DFT results

Al(C₂H₅)₃ on the Al-terminated (110) surface of Al₃Ti precovered with 12.9 F/nm², 1.4 nm² cell by r2SCAN+rVV10//rev-vdW-DF2 (remark: the same calculation in rev-vdW-DF2 missed its lab check on clean surfaces; the surface itself rearranges; the search may have missed a lower arrangement of the layer; may include a further rebuilding of the surface) => E_ad (negative = bound) -1.30 eV
amorphous In-Ga oxide (In:Ga = 1:2), O atom (neighbours Ga at 1.86 Å (which has 4 O), In at 2.02 Å (4 O), In at 2.34 Å (5 O); 1.7 Å from the defect) at an O vacancy (charge +2; the missing O was bonded to 2 In and 1 Ga; nearest metals In at 1.6 Å, Ga at 2.6 Å, In at 2.6 Å, Ga at 3.1 Å and Ga at 3.6 Å) by r2SCAN with a full core hole (remark: such values missed their lab check; a learned potential made the glass; includes a lasting rearrangement of the glass) => chemical shift of the O K absorption edge onset vs. the same atom with the defect absent 0.44 eV, centre-of-gravity shift of the O K-edge absorption spectrum with respect to the same atom in the defect-free cell 0.31 eV
surface reaction CH₂C(O)CHCHCHC(ads) + O(ads) → CH₂C(O)CCHCHC(ads) + OH(ads) on Pt(111) by optB88-vdW//rev-vdW-DF2 (remark: the same calculation in rev-vdW-DF2 missed its lab check) => activation energy relative to the separately adsorbed reactants 1.13 eV
amorphous SiO₂ with 1.4 free OH groups per nm², one impact of a neutral 50 eV Ar atom, incident at 75° from the normal, on a line that passes 1.09 Å from O 0.7 Å below the top and 0.87 Å from Si 1.7 Å below the top, slab at 0 K, depths below the host's highest atom, negative above it by r2SCAN molecular dynamics (remark: one trajectory, not a mean; a learned potential made the glass) => projectile depth after 25.9 fs -2.36 Å, projectile depth after 30.1 fs -2.19 Å, projectile depth after 55.2 fs -1.23 Å, projectile depth after 80.3 fs -0.27 Å, projectile depth after 102.3 fs 0.42 Å, projectile depth after 139 fs -1.64 Å
the reaction MoCp(CO)2(NO)* → MoCp(CO)(NO)* + CO* on Mo(321) precovered with 10.8 H per nm², 1.67 nm² cell by rev-vdW-DF2 (remark: this method missed its lab check on clean surfaces' barriers; an adsorbed state may be short-lived) => E_a from the adsorbed reactant 0.43 eV
the reaction Ru(dmbd)(CO)3* → Ru(CH3C(CH2)C(CH2)CH2)(CO)3* + H* on Ru(10-15) precovered with 11.8 H per nm², 1.69 nm² cell, dmbd: 2,3-dimethylbutadiene by rev-vdW-DF2 => transition-state C–H bond length for the bond being broken 1.56 Å, absolute value of the transition-state imaginary frequency, frozen slab 963 cm^-1, net QTAIM charge on the adsorbate in the transition state -1.27 e, zero-point vibrational energy correction to the forward reaction barrier -0.17 eV
AlAs₈Ga₇ (F4̄3m, no. 216), N_As, an ordered alloy, on the 16e site with 1 Al + 3 Ga neighbours at a mean 2.45 Å, with the pure elements as reservoirs by r2SCAN with HSE06 band edges (remark: not checked against measurements) => defect formation energy with E_F halfway between the VBM and CBM 1.04 eV, stable charge state q at midgap E_F 0.00 e
HfN (Fm3̄m, no. 225), rhodium impurity atoms dissolved, rich limits set by the pure elements or spontaneous vacancies, ignoring other compounds by optB86b-vdW on r2SCAN geometries (remark: not checked against measurements) => equilibrium E_a for interstitial diffusion from the ground-state site, Hf-rich 6.37 eV, equilibrium E_a for interstitial diffusion from the ground-state site, N-rich 7.19 eV
reaction AlH3(N(CH3)3)* → AlH3* + N(CH3)3* on Al-terminated θ-CuAl2(001) precovered with 21.9 Cu per nm², 1.46 nm² cell by rev-vdW-DF2 (remark: this method missed its lab check on clean surfaces' barriers; the layer has a lower arrangement that the search missed; the surface itself rearranges; counts from the reactant's rearranged layer; the layer is metastable) => transition-state energy referenced to the vapour-phase reactant -1.77 eV, transition-state energy relative to that on the clean surface, both referenced to the gas phase -0.84 eV
alpha-Al₂O₃, Te_O, net spin 0 μB at charge +6 and 1 μB at charge +5 by HSE06 (remark: it has rearranged away from the named sites; the same atoms are lower as another defect; an unsure charge correction; such energies were too low in their lab check) => photon energy of vertical emission on electron capture at charge +6, if radiative 4.67 eV, Franck-Condon photoionization energy for hole release from charge +6 3.44 eV
monoclinic HfO₂, (Zr_Hf + Zr_Hf) complex, charge 0, atom: O with 2 Zr at 2.15 to 2.25 Å and 2 Hf at 2.16 to 2.23 Å, 2.2 Å from the defect by HSE06 ΔSCF on r2SCAN geometries (remark: such values missed their lab check) => oxygen 1s core-electron binding energy minus its value at the same site in the defect-free lattice 0.00 eV, O 1s core-level binding energy shift relative to the average over O sites in the perfect crystal 0.26 eV
β-Si₃N₄(0001) slab terminated by 6.0 NH₂ and 6.0 NH per square nanometer of surface, C atom (in a molecule with no bond to the surface; bonded to 3 H and C; one of 12 alike) of intact adsorbed Hf(OtBu)4, coverage 0.67 per nm² by HSE06 ΔSCF on r2SCAN+rVV10 geometries (remark: not checked against measurements) => core-level C 1s binding-energy shift (relative to C bonded to 3 H and C in gaseous Hf(OtBu)4) -0.69 eV
HfO₂ (polar orthorhombic Pca2₁) doped with Gd on 12.5% of the cation sublattice and charge-balanced by vacancies on 3.12% of O sites, (111) film at +2% biaxial strain, one quasi-random Hf28Gd4O62 cell by r2SCAN+rVV10 => ⟨δ_polar⟩ of the anions from fluorite sites 0.219 Å
Al (Fm-3m), randomly placed Pd atoms on Al sites, 12.0 per 100 lattice sites, atoms at rest, averaged over directions by PBEsol + Kubo-Greenwood => ρ_res 24.9 μΩ cm, ratio of residual resistivity ρ_0 to defect content 2.1 μΩ cm per % of sites
bare rutile GeO2(110), reaction Ge(acac)* + Hacac(g) → Ge(acac)2* + H* (on O) at a top Ge atom (originally bonded to 5 O), 1.43 nm² cell by rev-vdW-DF2//r2SCAN+rVV10 (remark: not checked against measurements; a state may be metastable; sensitive to the slab's thickness) => ligand-uptake reaction energy 0.08 eV
(Mg, W)-codoped GaN in the rocksalt structure (6.25% and 2.08% of cation sites, respectively), stress-free, one quasi-random Ga44Mg3WN48 cell by PBEsol (remark: the same calculation in HSE06 missed its lab check) => computed VBM–CBM gap (counting any defect levels) 0.8 eV